formula  symmetry  case  method  remark  result
Ba5Au2O8  I4/mmm  -  HSE06+BSE  -  binding energy E_bind of the lowest momentum-direct exciton 1.031 eV
LuLiC2O6  R-3  +2.4% axial strain in the [0001] direction  HSE06+BSE  doubtful  binding energy E_bind of the lowest momentum-direct exciton 2.615 eV; optical gap (lowest bright exciton) 5.373 eV; refractive index at 589 nm including excitonic effects 1.810
Na2HPS4  P1  -  HSE06+BSE  -  binding energy E_bind of the lowest momentum-direct exciton 0.938 eV; refractive index at 589 nm including excitonic effects 2.135
BiPO4  Cmcm  -  HSE06+BSE  -  binding energy E_bind of the lowest momentum-direct exciton 0.536 eV; optical gap (lowest bright exciton) 4.922 eV; refractive index at 589 nm including excitonic effects 2.135
zircon lutetium orthovanadate  -  -  HSE06+BSE  doubtful  binding energy E_bind of the lowest momentum-direct exciton 1.288 eV; optical gap (lowest bright exciton) 3.751 eV; refractive index at 589 nm including excitonic effects 2.157
calcium chloride (CaCl2)  R-3m  -  HSE06+BSE  doubtful: the reference from which the result counts may be unsound  binding energy E_bind of the lowest momentum-direct exciton 1.055 eV
AlBN2  Pmc21  +0.5% biaxial strain in the (001) plane  HSE06+BSE  -  binding energy E_bind of the lowest momentum-direct exciton 0.414 eV; optical gap (lowest bright exciton) 5.558 eV; refractive index at 589 nm including excitonic effects 2.251
Mg2BaAs2O8  R-3  -  G0W0+BSE  -  binding energy E_bind of the lowest momentum-direct exciton 1.101 eV; refractive index at 589 nm including excitonic effects 1.703